DFT results

Crystal  Symmetry  System  Functional  Remark  Result
tetragonal FeSn₄  No. 124  -  DFT-PBEsol  -  lowest zone-center optical phonon frequency (negative if imaginary) 42.17 cm⁻¹
B2 VRu  -  Hf on the Ru site (Hf_Ru), 6.25% Hf doping  WC  -  electronic DOS in a window of about ±0.4 eV centered on the Fermi energy 1.478 states/eV per atom
double perovskite Sr₂AlTaO₆  -  Ir on the Al site (Ir_Al), substitution level 1/4  DFT-r2SCAN  -  a 7.839 angstrom; avg. dopant–NN distance (6 neighbors) 1.990 angstrom; lattice volume change on a per-atom basis 2.003 %
cubic Co₅NiS₈  No. 216  Au on the Ni site (Au_Ni), substitution level 1/4  DFT-r2SCAN  -  electronic DOS in a window of about ±0.4 eV centered on the Fermi energy 0.574 states/eV per atom
Ta2Co2AlSb  I-42d  neutral Al vacancy, 24-atom cell, from the pure elements  DFT-HSE06  doubtful: it includes the strain energy of another functional's geometry  E_f 5.68 eV
monoclinic BeZnCd₄Te₆  No. 8  -  DFT-HSE06  -  atomic volume 31.6 Å^3/atom
hexagonal Bi₂Ge₃O₉  No. 176  Mn on the Bi site (Mn_Bi), substitution level 1/4  sX-LDA  -  calculated widest gap in the density of states around EF 2.823 eV; calculated energy separation between the highest filled and lowest empty states 2.823 eV; total spin moment ms of the cell 4 μB; largest local magnetic moment (spin contribution) 4.033 μB
tetragonal Mg₂TiAu₃  No. 123  -  DFT-PBEsol  -  atomic volume 17.1 Å^3/atom
orthorhombic GeSiN₂O  No. 25  neutral O-site vacancy (V_O) (next to 2 Si), relative to the pure elements, supercell of 40 atoms  DFT-PBEsol  -  E_f 5.34 eV
orthorhombic YPt₂Ge  No. 62  Al on the Ge site (Al_Ge), substitution level 1/8  vdW-DF-cx  -  electronic DOS in a window of about ±0.4 eV centered on the Fermi energy 0.356 states/eV per atom
trigonal MoZnInF₆  No. 149  neutral Mo self-interstitial (Moᵢ), 27-atom host supercell  DFT-PBEsol  -  total spin moment ms of the cell 13 μB
DyAl₃  -  slab cut parallel to the (111) plane, thickness ≈ 7 Å, La substituted for the outermost Dy  DFT-PBEsol  doubtful  spin polarisation near the Fermi level -38.71 %
triclinic K₂MnHgCl₆(110)  No. 2  film 7.2 angstroms in thickness  r²SCAN+rVV10  not the ground state  largest local magnetic moment (spin contribution) 4.406 μB
monoclinic HfNb₂Mo₈(001)  No. 12  film 20.6 angstroms in thickness  DFT-PBEsol  -  electronic DOS in a window of about ±0.2 eV centered on the Fermi energy 0.723 states/eV per atom
Zr2Ni2Sn  P42/mnm  (100) surface, 7.0 Å film  r²SCAN+rVV10  -  electronic DOS in a window of about ±0.2 eV centered on the Fermi energy 0.794 states/eV per atom
tetragonal Ru₂Al₃  No. 139  Pt on the Al site (Pt_Al) (next to 6 Al and 8 Ru), 16.7% Pt doping  DFT-r2SCAN  -  electronic DOS in a window of about ±0.4 eV centered on the Fermi energy 0.394 states/eV per atom
monoclinic WMo₂Al₈(100)  No. 12  film 13.5 angstroms in thickness  DFT-PBEsol  -  surface energy σ 2.47 J m⁻²
L21 ErAu₂In(110)  -  film 4.9 angstroms in thickness  DFT-r2SCAN  -  surface energy σ 0.93 J m⁻²
Mn2Rh3Sb  P-3m1  (10-10) surface, 3.8 Å film  DFT-PBEsol  -  mean nearest-neighbour (NN) spacing 2.498 angstrom; slab thickness between the outermost nuclei 2.486 angstrom; minimum nearest-neighbour distance 2.436 angstrom
Ba2Ag2S2Se  C2/m  -  DFT-PBEsol  -  atomic volume 27.2 Å^3/atom
NiSi2  Fm-3m  Re substituting for Ni, 1 in 8  MACE-MPA-0 (machine-learned potential)  -  substitutional energy 1.64 eV
hexagonal TiZr₈  No. 191  -  BLYP  -  electronic DOS in a window of about ±0.4 eV centered on the Fermi energy 1.189 states/eV per atom
orthorhombic HgAuCu₄Sb₂S₈  No. 38  -  DFT-r2SCAN  -  atomic volume 21.3 Å^3/atom
Co4PtNi  Pmm2  -  DFT-PBEsol  -  atomic volume 11.3 Å^3/atom